r²SCAN gives B3 calcium selenide a highest phonon frequency at q = 0 for the cell used in the calculation of 225.7 cm⁻¹.

CHGNet 0.3.0 (machine-learned potential) gives triclinic Al2In2N2PAs [P1] a highest phonon frequency at q = 0 for the cell used in the calculation of 470.8 cm⁻¹ and a mixing energy relative to In4N2PAs and Al4N2PAs in the I-4 structure of -42.59 meV per atom.

PET-OMat-S (machine-learned potential) gives cubic NbRhBi [F-43m] a highest phonon frequency at q = 0 for the cell used in the calculation of 180.1 cm⁻¹.

SevenNet-0 (machine-learned potential) predicts that V4MoW3 [Fmmm] has a highest phonon frequency at q = 0 for the cell used in the calculation of 214.8 cm⁻¹.

r²SCAN gives Ti2HgIBr3 [Cm] a highest phonon frequency at q = 0 for the cell used in the calculation of 312.2 cm⁻¹ and a mixing energy relative to Ti2HgBr4 and Ti2HgI4 in the C2/m structure of 5.487 meV per atom.

r²SCAN gives half-Heusler ZrCoSb a highest phonon frequency at q = 0 for the cell used in the calculation of 233.0 cm⁻¹.

PET-MAD-S 1.6 (machine-learned potential) predicts that tetragonal KMgBi [P4/nmm] has a highest phonon frequency at q = 0 for the cell used in the calculation of 259.9 cm⁻¹.

HSE06 gives monoclinic Cd4Zn2SeS3Te2 [C2] a highest phonon frequency at q = 0 for the cell used in the calculation of 283.5 cm⁻¹ and a mixing energy relative to Cd2ZnS2Te and Cd2ZnSe2Te in the I-4m2 structure of 1.740 meV per atom.

r²SCAN gives Zn5CdO6 [R32] a highest phonon frequency at q = 0 for the cell used in the calculation of 593.0 cm⁻¹.

HSE06+D3(BJ) predicts that monoclinic HfH2SeS [C2/m] (remark: doubtful: the cell may not be fully relaxed) has a highest phonon frequency at q = 0 for the cell used in the calculation of 4275 cm⁻¹.

SevenNet-0 (machine-learned potential) gives orthorhombic AuNiAgIn [F222] a highest phonon frequency at q = 0 for the cell used in the calculation of 166.7 cm⁻¹ and a mixing energy relative to AuAg2In and AuNi2In in the I-4m2 structure of 52.33 meV per atom.

MACE-MPA-0 (machine-learned potential) gives FeNi2CuN [P4/mmm] a highest phonon frequency at q = 0 for the cell used in the calculation of 589.2 cm⁻¹.